PtPdGeSi (001) in #11, 12.2 Å film / DFT-PBEsol / electronic density of states near the Fermi level (within about 0.2 eV): 0.329 states/eV per atom
YSeH in #187, neutral vacancy on the selenium sublattice (V_Se), 24-atom cell / DFT-PBE / computed maximum bandgap in the neighbourhood of the Fermi energy: 0.776 eV / computed highest occupied to lowest unoccupied eigenvalue gap: 0.603 eV
GaAl3N3P in #156 / DFT-PBE / formation enthalpy: -0.75 eV per atom
TaOs2Al in #225 / LDA (VWN) / electronic density of states near the Fermi level (within about 0.4 eV): 0.078 states/eV per atom
Si2CGe (110) in #26, 12.0 Å film / PBE+D3 (remark: doubtful: it includes the strain energy of another functional's geometry) / γ_surf: 0.77 J/m2
WMoS2Te2 in #156, neutral antisite tungsten on the molybdenum sublattice (W_Mo), 24-atom cell / PBE+D3(BJ) / mean outward relaxation of the nearest neighbours around the defect: 0.001 Å / max. displacement of host atoms: 0.008 Å
Mg2SnGeO6 in #146, neutral vacancy on the tin sublattice (V_Sn), 40-atom cell, from the pure elements / DFT-r2SCAN (remark: doubtful: it includes the strain energy of another functional's geometry) / ΔE_f: 10.30 eV
LiBiHf2O6 in R3, Ni substituting for Li, 1 in 4 / DFT-PBEsol / total spin magnetic moment of the cell: 1 Bohr magnetons / maximum atom-resolved spin moment: 1.010 Bohr magnetons
MgZnO2 in P3m1 / DFT-HSE06 / computed maximum bandgap in the neighbourhood of the Fermi energy: 3.171 eV / computed highest occupied to lowest unoccupied eigenvalue gap: 3.171 eV [experiment: Mg0.5Zn0.5O (alloy): band gap 4.5 eV (film)]
Ge2Sn3SiN8 in #5 / DFT (LDA) (remark: doubtful: the cell and its end members may not have kept one structure) / GeSi2N4–GeSn2N4 mixing energy (I-42d endmembers as reference): 47.20 meV atom⁻¹
YCu2Ge2 in I4/mmm / PET-OMat-S (machine-learned potential) / atomic volume: 17.0 Å³/atom
C14 Laves phase KAu2 in P63/mmc, (10-10) surface, 10.0 Å film / CHGNet 0.3.0 (machine-learned potential) / γ_surf: 0.14 J/m2
ordered Sn0.5Ge0.5 (110) in #216, 4.3 Å film, hydrogen-capped / PBE+D3(BJ) / computed E_g^dir: 1.766 eV
Be3Te2S in #9 / PET-MAD-S 1.6 (machine-learned potential) / formation enthalpy: -0.67 eV per atom
Bi4Sb2STe8 in #2, germanium replacing bismuth (Ge_Bi) (next to 2 S and 4 Te), 1 in 8 / rVV10 / ΔE_sub: 0.63 eV
Na3LiAgCl3Br2 in #44 / DFT-PBEsol (remark: doubtful) / hole effective mass (harmonic mean over directions): 1.543 m₀
IrCoSi4 in #166, gold replacing iridium (Au_Ir), 1 in 4 / DFT-PBE / electronic density of states near the Fermi level (within about 0.4 eV): 0.279 states/eV per atom
ScCoSi (010) in #62, 6.0 Å film / DFT-PBE / electronic density of states near the Fermi level (within about 0.2 eV): 0.717 states/eV per atom
Mg2CdHgTe4 in #1, neutral vacancy on the tellurium sublattice (V_Te) (next to 2 Cd and 2 Mg), 32-atom cell, from the pure elements / PBE+D3(BJ) (remark: doubtful: it includes the strain energy of another functional's geometry) / ΔE_f: 2.74 eV
ordered Sn0.75Ge0.25O2 in #71, arsenic replacing oxygen (As_O) (site 3 of 3), 1 in 16 / DFT-PBEsol (remark: doubtful) / ΔE_sub: 6.33 eV
GeAs in P4/mmm / DFT-PBEsol / electronic density of states near the Fermi level (within about 0.4 eV): 0.409 states/eV per atom / enthalpy of mixing ΔH_mix with respect to pure Pm-3m germanium and Pm-3m arsenic: -50.63 meV atom⁻¹
Bi2Sb2SeTe5, neutral Te vacancy (site 3 of 5) in a sheet, 20-atom cell / RPBE (remark: doubtful) / total spin magnetic moment of the cell: 0.047 Bohr magnetons
TaPb2SiGe4 in #111 / PET-OMat-S (machine-learned potential) (remark: doubtful: the cell and its end members may not have kept one structure) / Pb3SiGe4–Ta3SiGe4 mixing energy (P-43m endmembers as reference): -9.419 meV atom⁻¹
TiTaNbMo3 (010) in #35, 6.8 Å film / DFT-PBE (remark: doubtful: it includes the strain energy of another functional's geometry) / γ_surf: 2.52 J/m2